Calculated properties

According to r²SCAN, AlGaAu₂Y in P4/nmm (-1.6% biaxial strain in the (001) plane) has a cell volume per atom of 19.3 Å³ per atom.